Calculated properties

tetragonal SnGa<sub>3</sub>Rh<sub>4</sub>Sr<sub>2</sub> [No. 115] by r²SCAN → unscreened plasma energy of free electrons 3.85 eV, least unscreened plasma energy over polarisations 2.81 eV, lowest plasmon 12.52 eV, plasmonic quality −ε1/ε2 at 633 nm 0.35, sunlight absorbed by an opaque piece 37 %, daylight through a 10 nm film 29 %
tetragonal CuNbSi [No. 139] by r²SCAN → unscreened plasma energy of free electrons 3.05 eV, lowest plasmon 19.52 eV, sunlight absorbed by an opaque piece 45 %, daylight through a 10 nm film 22 %, width of hyperbolic range 0.00 eV, mean interband ε2 from 800 to 2500 nm 38
Ca2PdSi [R3m] by r²SCAN+rVV10 → unscreened plasma energy of free electrons 3.91 eV, least unscreened plasma energy over polarisations 2.55 eV, lowest plasmon 4.05 eV, width of clear window above plasmon 0.00 eV, plasmonic quality −ε1/ε2 at 633 nm 1.1, sunlight absorbed by an opaque piece 39 %
orthorhombic PtNi [No. 63] by r²SCAN → unscreened plasma energy of free electrons 5.84 eV, least unscreened plasma energy over polarisations 4.98 eV, plasmonic quality −ε1/ε2 at 633 nm 0.31, sunlight absorbed by an opaque piece 30 %, daylight through a 10 nm film 17 %, width of hyperbolic range 0.00 eV
orthorhombic In<sub>5</sub>Ca<sub>6</sub>Ge [No. 65] by r²SCAN → unscreened plasma energy of free electrons 4.44 eV, least unscreened plasma energy over polarisations 4.22 eV, lowest plasmon 11.62 eV, plasmonic quality −ε1/ε2 at 633 nm 0.87, sunlight absorbed by an opaque piece 33 %, daylight through a 10 nm film 38 %
tetragonal In<sub>3</sub>AuSr [No. 107] by r²SCAN → unscreened plasma energy of free electrons 5.69 eV, least unscreened plasma energy over polarisations 5.50 eV, lowest plasmon 11.00 eV, plasmonic quality −ε1/ε2 at 633 nm 0.33, sunlight absorbed by an opaque piece 37 %, daylight through a 10 nm film 24 %
rhombohedral CoV<sub>3</sub>Ta<sub>2</sub> [No. 166] by r²SCAN → unscreened plasma energy of free electrons 3.56 eV, lowest plasmon 20.96 eV, sunlight absorbed by an opaque piece 39 %, daylight through a 10 nm film 13 %, width of hyperbolic range 0.00 eV, mean interband ε2 from 800 to 2500 nm 43
tetragonal Rh<sub>5</sub>TiCa<sub>2</sub>Si<sub>2</sub> [No. 127] by r²SCAN → unscreened plasma energy of free electrons 3.50 eV, least unscreened plasma energy over polarisations 2.36 eV, lowest plasmon 13.22 eV, sunlight absorbed by an opaque piece 47 %, daylight through a 10 nm film 28 %, width of hyperbolic range 0.00 eV
orthorhombic Ag<sub>4</sub>Ba [No. 69] by r²SCAN → unscreened plasma energy of free electrons 4.14 eV, least unscreened plasma energy over polarisations 2.88 eV, lowest plasmon 7.35 eV, plasmonic quality −ε1/ε2 at 633 nm 0.46, sunlight absorbed by an opaque piece 33 %, daylight through a 10 nm film 33 %
orthorhombic SnMg<sub>5</sub>Ca<sub>6</sub> [No. 65] by r²SCAN → unscreened plasma energy of free electrons 3.72 eV, least unscreened plasma energy over polarisations 3.28 eV, lowest plasmon 10.35 eV, plasmonic quality −ε1/ε2 at 633 nm 0.61, sunlight absorbed by an opaque piece 35 %, daylight through a 10 nm film 37 %
RuCuGa2 [Cmme] by r²SCAN → unscreened plasma energy of free electrons 2.94 eV, least unscreened plasma energy over polarisations 2.65 eV, lowest plasmon 17.91 eV, sunlight absorbed by an opaque piece 52 %, daylight through a 10 nm film 26 %, width of hyperbolic range 0.00 eV
ZrNb2Mn3 [P4/mmm] by r²SCAN → unscreened plasma energy of free electrons 4.58 eV, least unscreened plasma energy over polarisations 2.52 eV, lowest plasmon 18.44 eV, plasmonic quality −ε1/ε2 at 633 nm 0.00, sunlight absorbed by an opaque piece 42 %, daylight through a 10 nm film 27 %
monoclinic Mg<sub>4</sub>Ca<sub>5</sub> [No. 12] by r²SCAN → unscreened plasma energy of free electrons 4.07 eV, least unscreened plasma energy over polarisations 3.73 eV, lowest plasmon 9.43 eV, plasmonic quality −ε1/ε2 at 633 nm 1.5, sunlight absorbed by an opaque piece 24 %, daylight through a 10 nm film 50 %
Mg2Zr2Pt3 [R3m] by r²SCAN → unscreened plasma energy of free electrons 1.51 eV, least unscreened plasma energy over polarisations 1.46 eV, lowest plasmon 13.44 eV, plasmonic quality −ε1/ε2 at 633 nm 0.07, sunlight absorbed by an opaque piece 42 %, daylight through a 10 nm film 28 %
tetragonal Ca<sub>4</sub>SiP [No. 141] by r²SCAN → unscreened plasma energy of free electrons 2.55 eV, least unscreened plasma energy over polarisations 2.30 eV, lowest plasmon 0.91 eV, interband onset 1.37 eV, width of clear window above plasmon 0.46 eV, sunlight absorbed by an opaque piece 70 %
tetragonal Fe<sub>4</sub>ScP<sub>2</sub> [No. 136] by r²SCAN → unscreened plasma energy of free electrons 3.03 eV, least unscreened plasma energy over polarisations 2.70 eV, lowest plasmon 19.51 eV, plasmonic quality −ε1/ε2 at 633 nm 0.11, sunlight absorbed by an opaque piece 44 %, daylight through a 10 nm film 29 %